{"formula": "monoclinic ZrO2", "sg": "P21/c", "case": "Sr on Zr's site next to interstitial H, in its lowest form at each charge", "xc": "HSE06 hybrid DFT", "remark": "the pair may not be bound; not checked against measurements", "change in formation energy at a hydrostatic volume change of -1.5% (charge -3, Fermi level at the valence band top) [meV]": 315, "change in formation energy at a hydrostatic volume change of +1.5% (charge -3, Fermi level at the valence band top) [meV]": -270, "change in formation energy at +2% biaxial strain in the (001) plane (charge -3, Fermi level at the valence band top) [meV]": -626, "change in formation energy at -1% strain under uniaxial stress along [100] (charge -3, Fermi level at the valence band top) [meV]": 168, "change in formation energy at +1% strain under uniaxial stress along [100] (charge -3, Fermi level at the valence band top) [meV]": -172}
{"formula": "bare C54-TiSi2(001)", "case": "surface Ti atom (bonded to 8 Si, and to C and Ru of the adsorbate; level with the adsorbate-free surface's top heavy atom; one of 2 alike) beside intact adsorbed RuCp2, coverage 0.64 per nm²", "xc": "r²SCAN on r²SCAN+rVV10 geometries", "remark": "the thin slab distorts; the surface is metastable, as it has a lower form; partly dissociated, with a bond stretched by over 18%; a bond of the surface opens", "Bader charge of Ti (ground state) [e]": 1.32, "Bader charge of Ti (with the core hole, counting its charge) [e]": 0.91, "range of the initial-state Ti 2p3/2 shifts over the like atoms (highest less lowest) [eV]": 0.30}
{"formula": "CuAu-ordered GaAlAs2", "sg": "P-4m2", "case": "vanadium (V, which isn't a vacancy) on Al's site, an ordered alloy", "xc": "r²SCAN with HSE06 band edges", "remark": "less sure for a partly filled d or f shell; this method missed its lab check", "transition level above valence band (0/-1) [eV]": 1.59, "transition level below conduction band (0/-1) [eV]": 0.26}
{"formula": "amorphous SiOₓ with x = 1.5 (modelled as Si44O66)", "case": "reaction Si-O + H2 → Si-H + H-O of one molecule with one Si-O bond, at one 1.66 Å bond picked for a low transition state, with the attacked Si bonded to 2 O and 2 Si, and the leaving O to 2 Si at an angle of 147° to the bond, with the molecule beside it, before it reacts", "xc": "r²SCAN+rVV10", "remark": "the glass is a bond-switching model", "distance from the attacked Si to the leaving O [Å]": 1.66, "distance from the attacked Si to the molecule's attacking H [Å]": 3.88, "distance from the molecule's attacking H to the transferred H [Å]": 0.75, "distance from the leaving O to the transferred H [Å]": 2.64}
{"formula": "zinc blende GaP", "sg": "#216", "case": "silicon-vacancy pair (Si_Ga–V_Ga), charge -1, spin 1/2, about C1 symmetry, nucleus: P with 3 Ga at 2.32 to 2.34 Å, 3.6 Å from the atom with the most spin", "xc": "r²SCAN on HSE06 geometries", "net spin on the atom (in its Voronoi cell) [electrons]": 0.083}
{"formula": "Si", "sg": "#227", "case": "Ge_Si at the 90° Shockley partial, Burgers vector 1/6⟨112⟩, line along ⟨110⟩, glide plane (111), core structure: glide set, with the single-period reconstruction, one defect per 15.4 Å of line", "xc": "r2SCAN meta-GGA", "remark": "this method missed its lab check", "binding energy to the dislocation (positive if they attract, Fermi level 0.08 eV above the valence band) [eV]": 0.09, "binding energy to the dislocation (positive if they attract, Fermi level 0.59 eV above the valence band) [eV]": 0.09}
{"formula": "beta-Si3N4", "sg": "P63/m", "case": "P on N's site, 6h N site, charge -2, P relaxed off the site, no free-carrier scattering, 1e20 defects/cm³, 300 K, relaxation-time approximation", "xc": "r²SCAN + T-matrix and Boltzmann transport", "remark": "this method missed its lab check on dopants that give free carriers; the defect's scattering is probably a little low; this method makes the pure crystal's conductivity far too high", "phonon frequency (below which 50% of the heat is carried) [THz]": 2.6, "phonon mean free path (below which 50% of the heat is carried) [nm]": 520}
{"formula": "N2O adsorbed on Ir(111) precovered with 2.5 Me-amd per nm²", "case": "1.61 nm² cell, Me-amd: N,N'-dimethylacetamidinate", "xc": "rev-vdW-DF2", "remark": "this method missed its lab check on clean surfaces", "adsorption energy (negative if bound) [eV]": -1.06}
{"formula": "w-AlN", "case": "nickel on the aluminum site, charge 0, spin 3/2, about C3v symmetry, nucleus: Al with 4 N at 1.88 to 1.90 Å, 3.08 Å from the atom with the most spin, mean of 3 alike", "xc": "HSE06 hybrid DFT", "remark": "the isotropic part lacks core polarization", "principal ²⁷Al hyperfine value (smallest in size) [MHz]": -0.56, "principal ²⁷Al hyperfine value (middle in size) [MHz]": 0.96, "principal ²⁷Al hyperfine value (largest in size) [MHz]": -1.18}
{"formula": "pre-abstraction complex for Nb(CH3)3Cl2 + Cl → Nb(CH2)(CH3)2Cl2 + HCl (gas phase)", "case": "doublet", "xc": "r²SCAN-D4//ωB97X-D3(BJ)", "remark": "not checked against measurements", "enthalpy at 298 K relative to the separated reactants [kJ/mol]": -54.1}
{"formula": "Pd_1 on Pt(100)", "xc": "GGA-PBEsol", "remark": "the same calculation in r2SCAN+rVV10 missed its lab check on barriers", "hopping diffusion barrier in the easiest direction [eV]": 0.922, "barrier for exchange with a surface atom [eV]": 0.774}
{"formula": "rutile-phase TiO2 containing 2 In in place of Ti and 1 vacant O site per 24 formula units", "case": "lowest arrangement found, stress-free, space group P1, the ideal rutile cell's axes a ≤ b", "xc": "PBEsol on r²SCAN+rVV10 geometries", "remark": "not checked against measurements; the rutile cell can't hold a distortion that may lower it", "mean Born effective charge of Ti along a [e]": 5.83, "mean Born effective charge of Ti along b [e]": 5.78, "mean Born effective charge of Ti along c [e]": 7.09, "mean Born effective charge of In along a [e]": 3.70, "mean Born effective charge of In along b [e]": 3.83, "mean Born effective charge of In along c [e]": 4.01}
{"formula": "cubic Sc2O3", "sg": "Ia-3", "case": "Au on Sc's site, on the 24d site with 6 O neighbours at a mean 2.12 Å", "xc": "HSE06 hybrid DFT", "remark": "spin-orbit coupling matters here, and is left out; less sure for a partly filled d or f shell; a charge may not be stable; the carriers may be the host's own; the host's gap may be too narrow", "transition level above valence band (+2/+1) [eV]": 1.09, "transition level below conduction band (+2/+1) [eV]": 4.62}
{"formula": "individual Cu adatom at the Mg(0001) B-step with triangular microfacets", "xc": "transition-state theory on r²SCAN+rVV10", "remark": "this method missed its lab check on barriers; the adatom is metastable, as it's lower once it enters or rearranges the surface", "rate per path of hopping along the step's foot (25 °C) [s⁻¹]": 1.1e+08, "rate per path of hopping along the step's foot (100 °C) [s⁻¹]": 7.9e+08, "rate per path of hopping along the step's foot (250 °C) [s⁻¹]": 7.7e+09, "rate per path of hopping along the step's foot (400 °C) [s⁻¹]": 2.7e+10}
{"formula": "Cu2O", "sg": "Pn-3m", "case": "interstitial N, in the lowest form on its migration path", "xc": "r2SCAN meta-GGA", "remark": "a rival form or path lies close; not checked against measurements", "relaxation volume (charge +1, Fermi level at the valence band top) [Å³]": 1.9, "relaxation volume (charge +1, Fermi level at the conduction band bottom) [Å³]": 4.8}
{"formula": "a-In-Zn-O (cation ratio In:Zn = 5:1)", "case": "O atom (bonded to 4 In; 2.98 Å from the defect) at an O vacancy (charge 0; the missing O was bonded to 3 In; nearest metals In at 1.8 Å, In at 1.9 Å, In at 2.4 Å, Zn at 3.0 Å and In at 3.8 Å)", "xc": "LAK on r²SCAN geometries", "remark": "such values missed their lab check; a learned potential made the glass", "quadrupole coupling C_Q of ¹⁷O [MHz]": 2.23}